DFT results

- Rb2TeS2 (space group Cmc21), +3% biaxial strain in the (001) plane, other dimensions held: r²SCAN (remark: without LO-TO splitting) top zone-centre optical mode 338 cm-1
- C1 Ni1 Rh2 Zn1 (space group No. 123): HSE06 (remark: without LO-TO splitting) top zone-centre optical mode 522 cm-1
- Ti2CuAg3 (space group P-6m2), +1.5% biaxial strain in the (11-20) plane, other dimensions held: EAM (force field) (remark: without LO-TO splitting) top zone-centre optical mode 267 cm-1
- AlB2-type TiB2 (space group No. 191): GGA-PBEsol (remark: without LO-TO splitting) top zone-centre optical mode 901 cm-1
- Co2 Cu3 Ti3 (space group No. 189): GGA-PBEsol (remark: without LO-TO splitting) top zone-centre optical mode 295 cm-1
- WFe2Ni (space group P4/mmm), at 2.5 GPa: EAM (force field) (remark: doubtful: it relaxed to a cell whose proportions differ from the given one's by over 8%; without LO-TO splitting) top zone-centre optical mode 318 cm-1
- O5 Se1 Sr1 Zn1 (space group No. 15), at the lattice parameters of SrZnTeO5: PET-OMat-S (machine-learned potential) (remark: without LO-TO splitting) top zone-centre optical mode 592 cm-1
- Mo1 O6 W1 (space group No. 85): r²SCAN (remark: without LO-TO splitting) top zone-centre optical mode 1053 cm-1
- Fr1 S2 Sc1 (space group No. 194), at the lattice parameters of FrScSe2: SG4 (remark: without LO-TO splitting) top zone-centre optical mode 315 cm-1
- As1 Fe5 Si1 (space group No. 123): MACE-MPA-0 (machine-learned potential) (remark: doubtful: it relaxed to a cell whose proportions differ from the given one's by over 8%; without LO-TO splitting) top zone-centre optical mode 323 cm-1
- BaCa2Br6 (space group P-31m), +2.4% uniaxial strain along [0001]: LDA (remark: without LO-TO splitting) top zone-centre optical mode 227 cm-1
- C1 Mo1 Ti2 (space group No. 12), at the lattice parameters of Ti2NbC: MACE-MPA-0 (machine-learned potential) (remark: without LO-TO splitting) top zone-centre optical mode 560 cm-1
- Ag1 Cl4 Cu3 (space group No. 121), biaxially strained by +1.6% in the (001) plane, cell otherwise fixed: LDA (remark: without LO-TO splitting) top zone-centre optical mode 250 cm-1
- Ag1 Al4 (space group No. 166), uniaxially strained by +2% along [11-20]: EAM (force field) (remark: without LO-TO splitting) top zone-centre optical mode 289 cm-1
- S1 Se2 Te1 Zn4 (space group No. 25), under +2.4% shear between [100] and [010]: HSE06 (remark: without LO-TO splitting) top zone-centre optical mode 288 cm-1
- Na2 P2 Th1 (space group No. 164), uniaxially strained by +3% along [0001]: r²SCAN (remark: without LO-TO splitting) top zone-centre optical mode 267 cm-1
- C1 Mg1 N2 (space group No. 166), biaxially strained by +2% in the (0001) plane, cell otherwise fixed: GGA-PBEsol (remark: without LO-TO splitting) top zone-centre optical mode 2118 cm-1
- Ag1 As1 Pd2 (space group No. 225): MACE-MPA-0 (machine-learned potential) (remark: without LO-TO splitting) top zone-centre optical mode 148 cm-1
- β-Cu2HgI4 (space group No. 121), uniaxially strained by -3% along [001]: HSE06 (remark: without LO-TO splitting) top zone-centre optical mode 128 cm-1
- Ag1 K1 S1 Se1 Zn1 (space group No. 2): GGA-PBEsol (remark: doubtful: it relaxed to a cell whose proportions differ from the given one's by over 8%; without LO-TO splitting) top zone-centre optical mode 327 cm-1
- Sr2TeI2 (space group P-3m1), -1% biaxial strain in the (0001) plane: HSE06+D3 (remark: without LO-TO splitting) top zone-centre optical mode 155 cm-1
- C4 Ge3 Ti1 (space group No. 156): PET-MAD-S 1.6 (machine-learned potential) (remark: without LO-TO splitting) top zone-centre optical mode 748 cm-1
- Hg2 S2 Te3 Zn3 (space group No. 160), under +3% shear between [1-100] and [11-20]: PET-OMAD-S (machine-learned potential) (remark: without LO-TO splitting) top zone-centre optical mode 306 cm-1
- Te1 Ti1 (space group No. 187): LDA (remark: without LO-TO splitting) top zone-centre optical mode 260 cm-1
- Si4 Ti3 Zr1 (space group No. 8), uniaxially strained by -1% along [100]: MACE-MPA-0 (machine-learned potential) (remark: without LO-TO splitting) top zone-centre optical mode 420 cm-1
- In1 Pb1 Sb2 (space group No. 166): PET-OMat-S (machine-learned potential) (remark: without LO-TO splitting) top zone-centre optical mode 117 cm-1
- K3AgO2 (space group Ibam): SevenNet-l3i5 (machine-learned potential) (remark: without LO-TO splitting) top zone-centre optical mode 394 cm-1
- Ti1 V5 W2 (space group No. 139): GGA-PBEsol (remark: without LO-TO splitting) top zone-centre optical mode 284 cm-1
- S3 Se5 Sn3 W1 (space group No. 156): rVV10 (remark: without LO-TO splitting) top zone-centre optical mode 309 cm-1
- Se2 Ta1 (space group No. 166), biaxially strained by +3% in the (0001) plane, cell otherwise fixed: optB88-vdW (remark: without LO-TO splitting) top zone-centre optical mode 241 cm-1
- I6 Rb3 Y1 (space group No. 148): GGA-PBEsol (remark: without LO-TO splitting) top zone-centre optical mode 158 cm-1
- O7 Si2 Sr1 Zr1 (space group No. 63): rigid-ion Morse (force field) (remark: without LO-TO splitting) top zone-centre optical mode 1050 cm-1